First-principles data

r²SCAN predicts that Sn4Ge4SeS7 (P21) has an electrons' distance to the next band at their edge of 0.09 eV, a holes' least distance to the next band, among the states near their edge of 0.22 eV, a hole mass in the lightest direction of 0.25 mₑ, a hole mass in the heaviest direction of 2.06 mₑ, a distance from the holes' edge to the other spin's of 0.00 eV and a holes' distance to the next band at their edge of 0.57 eV. r2SCAN+U gives Tl₂NiMnO₆ (R3, #146) an electrons' distance to the next band at their edge of 2.11 eV, a holes' least distance to the next band, among the states near their edge of 0.00 eV, a hole mass in the lightest direction of 2.87 mₑ, a hole mass in the heaviest direction of 8.36 mₑ, a distance from the holes' edge to the other spin's of 0.33 eV and a holes' distance to the next band at their edge of 0.12 eV. r2SCAN+rVV10 predicts that HgCdAsBr (Pmc2₁, #26) has an electrons' distance to the next band at their edge of 0.61 eV, a holes' least distance to the next band, among the states near their edge of 0.36 eV, a hole mass in the lightest direction of 0.19 mₑ, a hole mass in the heaviest direction of 4.33 mₑ, a distance from the holes' edge to the other spin's of 0.00 eV and a holes' distance to the next band at their edge of 0.61 eV. r²SCAN predicts that ordered ZnSn₀.₅Si₀.₅N₂ (Pc, #7) has an electrons' distance to the next band at their edge of 2.30 eV, a holes' least distance to the next band, among the states near their edge of 0.04 eV, a hole mass in the lightest direction of 0.85 mₑ, a hole mass in the heaviest direction of 1.70 mₑ, a distance from the holes' edge to the other spin's of 0.00 eV and a holes' distance to the next band at their edge of 0.44 eV. r2SCAN+U gives Pb₂CoMnO₆ (R3, #146) an electrons' distance to the next band at their edge of 1.94 eV, a holes' least distance to the next band, among the states near their edge of 0.77 eV, a hole mass in the lightest direction of 2.27 mₑ, a hole mass in the heaviest direction of 3.77 mₑ, a distance from the holes' edge to the other spin's of 0.19 eV and a holes' distance to the next band at their edge of 1.18 eV. r2SCAN+rVV10 gives defect chalcopyrite CdAl2S4 (I-4) an electrons' distance to the next band at their edge of 0.46 eV, a holes' least distance to the next band, among the states near their edge of 0.01 eV, a hole mass in the lightest direction of 2.74 mₑ, a hole mass in the heaviest direction of 2.81 mₑ, a distance from the holes' edge to the other spin's of 0.00 eV and a holes' distance to the next band at their edge of 0.31 eV. r2SCAN+rVV10 predicts that TlAgAlF₇ (Imma, #74) has an electrons' distance to the next band at their edge of 2.28 eV, a holes' least distance to the next band, among the states near their edge of 0.16 eV, a hole mass in the lightest direction of 2.99 mₑ, a distance from the holes' edge to the other spin's of 0.00 eV and a holes' distance to the next band at their edge of 0.32 eV. r²SCAN gives Ba₃Sn₃Si₂O₁₃ (P6̄2m, #189) an electrons' distance to the next band at their edge of 2.22 eV, a holes' least distance to the next band, among the states near their edge of 0.00 eV, a hole mass in the lightest direction of 2.42 mₑ, a hole mass in the heaviest direction of 12.66 mₑ, a distance from the holes' edge to the other spin's of 0.00 eV and a holes' distance to the next band at their edge of 0.00 eV. r²SCAN predicts that Ca3Al2Si3O12 (Ia-3d) has an electrons' distance to the next band at their edge of 0.40 eV, a holes' least distance to the next band, among the states near their edge of 0.00 eV, a hole mass in the lightest direction of 6.92 mₑ, a hole mass in the heaviest direction of 6.92 mₑ, a distance from the holes' edge to the other spin's of 0.00 eV and a holes' distance to the next band at their edge of 0.00 eV. r²SCAN gives YCrS₃ (Pnma, #62) an electrons' distance to the next band at their edge of 0.56 eV, a holes' least distance to the next band, among the states near their edge of 0.04 eV, a hole mass in the lightest direction of 0.34 mₑ, a hole mass in the heaviest direction of 2.27 mₑ, a distance from the holes' edge to the other spin's of 0.00 eV and a holes' distance to the next band at their edge of 0.31 eV. r2SCAN+rVV10 predicts that Pb₃Hf₂O₉F₂ (C2/c, #15) has an electrons' distance to the next band at their edge of 1.88 eV, a holes' least distance to the next band, among the states near their edge of 0.01 eV, a hole mass in the lightest direction of 2.33 mₑ, a distance from the holes' edge to the other spin's of 0.00 eV and a holes' distance to the next band at their edge of 0.06 eV. r2SCAN+rVV10 gives ZnIn₂O₂F₄ (P4₂/mnm, #136) an electrons' distance to the next band at their edge of 2.68 eV, a holes' least distance to the next band, among the states near their edge of 0.00 eV, a hole mass in the lightest direction of 2.00 mₑ, a distance from the holes' edge to the other spin's of 0.00 eV and a holes' distance to the next band at their edge of 0.00 eV. a calculation of effective masses (r2SCAN on HSE06's structure, without spin-orbit coupling) gives AlTa₈IO₂₅ (I4̄, #82) an electrons' distance to the next band at their edge of 2.40 eV, a holes' least distance to the next band, among the states near their edge of 0.00 eV, a hole mass in the lightest direction of 2.45 mₑ, a hole mass in the heaviest direction of 3.73 mₑ, a distance from the holes' edge to the other spin's of 0.00 eV and a holes' distance to the next band at their edge of 0.20 eV. r²SCAN gives Be₄HfN₄ (I4/m, #87) an electrons' distance to the next band at their edge of 3.34 eV, a holes' least distance to the next band, among the states near their edge of 0.00 eV, a hole mass in the lightest direction of 0.89 mₑ, a hole mass in the heaviest direction of 1.29 mₑ, a distance from the holes' edge to the other spin's of 0.00 eV and a holes' distance to the next band at their edge of 0.00 eV. r²SCAN predicts that BaAu2GeS4 (I222) has an electrons' distance to the next band at their edge of 1.78 eV, a holes' least distance to the next band, among the states near their edge of 1.03 eV, a hole mass in the lightest direction of 0.37 mₑ, a hole mass in the heaviest direction of 1.75 mₑ, a distance from the holes' edge to the other spin's of 0.00 eV and a holes' distance to the next band at their edge of 1.14 eV. r2SCAN+U gives Bi₂CoMnO₆ (R3, #146) an electrons' distance to the next band at their edge of 1.51 eV, a holes' least distance to the next band, among the states near their edge of 0.07 eV, a hole mass in the lightest direction of 2.61 mₑ, a hole mass in the heaviest direction of 5.03 mₑ, a distance from the holes' edge to the other spin's of 0.02 eV and a holes' distance to the next band at their edge of 0.34 eV. r²SCAN predicts that K₂TiTeO₆ (Fm3̄m, #225) has an electrons' distance to the next band at their edge of 0.93 eV, a holes' least distance to the next band, among the states near their edge of 0.00 eV, a hole mass in the lightest direction of 1.86 mₑ, a hole mass in the heaviest direction of 1.86 mₑ, a distance from the holes' edge to the other spin's of 0.00 eV and a holes' distance to the next band at their edge of 0.00 eV. r²SCAN predicts that Ca₃Al₂Ge₃O₁₂ (C2, #5) has an electrons' distance to the next band at their edge of 2.34 eV, a holes' least distance to the next band, among the states near their edge of 0.14 eV, a hole mass in the lightest direction of 4.02 mₑ, a hole mass in the heaviest direction of 18.39 mₑ, a distance from the holes' edge to the other spin's of 0.00 eV and a holes' distance to the next band at their edge of 0.19 eV. r²SCAN gives LuCl₃ (R3̄c, #167) an electrons' distance to the next band at their edge of 0.17 eV, a holes' least distance to the next band, among the states near their edge of 0.00 eV, a hole mass in the lightest direction of 1.38 mₑ, a hole mass in the heaviest direction of 3.06 mₑ, a distance from the holes' edge to the other spin's of 0.00 eV and a holes' distance to the next band at their edge of 0.06 eV. r²SCAN gives ZnIn2SiN4 (Pc) an electrons' distance to the next band at their edge of 2.54 eV, a holes' least distance to the next band, among the states near their edge of 0.02 eV, a hole mass in the lightest direction of 0.59 mₑ, a hole mass in the heaviest direction of 3.15 mₑ, a distance from the holes' edge to the other spin's of 0.00 eV and a holes' distance to the next band at their edge of 0.51 eV. r2SCAN+rVV10 predicts that HgCd3As2Br2 (Pmma) has an electrons' distance to the next band at their edge of 1.10 eV, a holes' least distance to the next band, among the states near their edge of 0.00 eV, a hole mass in the lightest direction of 0.22 mₑ, a hole mass in the heaviest direction of 4.58 mₑ, a distance from the holes' edge to the other spin's of 0.00 eV and a holes' distance to the next band at their edge of 0.21 eV. r2SCAN+U gives Sr2CoTeO6 (P21/c) an electrons' distance to the next band at their edge of 0.82 eV, a holes' least distance to the next band, among the states near their edge of 0.04 eV, a hole mass in the lightest direction of 2.65 mₑ, a hole mass in the heaviest direction of 3.32 mₑ, a distance from the holes' edge to the other spin's of 0.00 eV and a holes' distance to the next band at their edge of 0.10 eV. r2SCAN+rVV10 gives CdZnInOF5 (Cmmm) an electrons' distance to the next band at their edge of 2.51 eV, a holes' least distance to the next band, among the states near their edge of 0.49 eV, a hole mass in the lightest direction of 2.06 mₑ, a distance from the holes' edge to the other spin's of 0.00 eV and a holes' distance to the next band at their edge of 1.03 eV. r²SCAN predicts that KSbO(OH)₄ (P1̄, #2) has an electrons' distance to the next band at their edge of 2.33 eV, a holes' least distance to the next band, among the states near their edge of 0.11 eV, a hole mass in the lightest direction of 2.03 mₑ, a distance from the holes' edge to the other spin's of 0.00 eV and a holes' distance to the next band at their edge of 0.20 eV.